compound & symmetry & system & functional & remark & E_surf [J/m^2] \\
\hline
Cs2RbScF6 & Fm-3m & (110) surface, 13.2 Å film & DFT-LDA & doubtful: it includes the strain energy of another functional's geometry & 0.34 \\